Simulation summary

Ti₅MoMn₆ (space group Immm, orthorhombic); HSE06 hybrid DFT; calculated band gap: 0.00 eV
Th₂S₂SeH₂ (space group R3̄m, rhombohedral); HSE06+D3(BJ) (remark: doubtful); hole mass (harmonic mean over directions): 1.045 m_e
In2SbSe (space group C2/m); DFT (PBEsol); calculated band gap: 0.00 eV
ZrTi₃Fe₂As₃ (space group Amm2, orthorhombic); r2SCAN meta-GGA; mean distance from Zr to its 11 nearest neighbours: 2.861 Å
Ru3Sn7 (space group Im-3m), Cd substituting for Ru, 1 in 12; r2SCAN meta-GGA (remark: doubtful); substitution energy: 1.07 eV
Mn₂Fe₃Ni₇ (space group F222, orthorhombic), Pt_Ni center (site 3 of 5), 14.3% Pt; DFT (PBEsol); density of states within about 0.4 eV of the Fermi level: 1.127 states/eV per atom; spin polarisation near the Fermi level: -17.28 %; net spin moment of the cell: 18.23 μB; largest spin moment on one atom: 2.985 μB
MgZn₄Se₅ (space group I4̄, tetragonal), (100) facet, 18.0 Å film; HSE06 hybrid DFT; ionization energy: 6.32 eV
Sc₅Zn₄Al (space group P4/mmm, tetragonal), (101) facet, 9.7 Å film; r2SCAN meta-GGA; density of states within about 0.2 eV of the Fermi level: 0.912 states/eV per atom